Calculated properties

1. reaction step Ta(NH)I$_3$(ad) → Ta(HI)NI$_2$(ad) over ε-TaN(10-11) with nitrogen termination: harmonic transition-state theory on rev-vdW-DF2 (remark: this method missed its lab check on barriers; a pose with a barely broken bond is lower; the path's real top is probably higher; only an estimate, as no saddle converged) log10(k$_1$/s⁻¹), forward step, T = 200 °C 7.2, log10(k$_1$/s⁻¹), forward step, T = 300 °C 8.3, log10(k$_1$/s⁻¹), forward step, T = 400 °C 9.1
2. β-ZrF4(-111), ligand transfer F* + Zn(C2H5)2 → C2H5* + ZnF(C2H5), which hands C2H5 to a top Zr atom (originally bonded to 6 F), 1.80 nm² cell: RPBE//r2SCAN+rVV10 (remark: not checked against measurements) adsorption energy E$_{ads}$ prior to reaction, with negative values for exothermic adsorption 0.42 eV, energy change from the separated reactants to the products as adsorbed, desorption not included 1.15 eV, ΔE$_{rxn}$ (separated reactants → separated products, lowest-energy surface configuration found) 1.35 eV
3. reaction 2 Pt(s) + SiH4(g) → Pt2Si(s) + 2 H2(g): rev-vdW-DF2 (remark: not checked against measurements) ΔE$_{elec}$ of reaction -2.24 eV, ΔG at 200 °C with each gas at 1 bar -2.74 eV, ΔG at 300 °C with each gas at 1 bar -2.83 eV, ΔG at 400 °C with each gas at 1 bar -2.93 eV
4. bare Co(0001), surface Co atom (bonded to 9 Co, and to C and Al of the adsorbate; 0.1 Å above the adsorbate-free surface's top heavy atom) beside the adsorbed product of the step AlMe* → Al* + Me* (earlier: AlMe3 monomer dissociates at its bond to Me, then the fragment gives Me to the face), coverage 1.19 per nm²: r2SCAN ΔSCF on r2SCAN+rVV10 geometries (remark: its lab check passed, but had no case like this; its calibration, in a metal, may not carry over; the product may have lower forms; about the mean of a spin-split line) Co 2p3/2 core-level binding energy relative to E$_F$ (calibrated against one experimental peak) 778.31 eV